DFT results

When NaGaGeO4 (I-4) is calculated with DFT (LDA), the calculated smallest direct gap is 3.422 eV.

When Al2In2P2AsSb (P1) is calculated with DFT-PBEsol (remark: doubtful), the mean clamped-ion dielectric constant is 11.49 and the mean long-wavelength refractive index is 3.390.

We ran r2SCAN+D3(BJ) on TiMoS2Te2 (P3m1) (remark: without LO-TO splitting) and found that its highest phonon wavenumber at q = 0 (without LO–TO splitting) is 402 cm^-1.

We ran PET-OMAD-S (machine-learned potential) on trititanium tetranitride (Ti3N4) (R-3m) and found that its C44 is 100.2 GPa, its VRH Poisson's ratio is 0.342, its isotropic aggregate VP is 8.276 km/s, its polycrystalline shear wave velocity is 4.055 km/s and its elastic-constant Debye temperature TD is 635.4 K.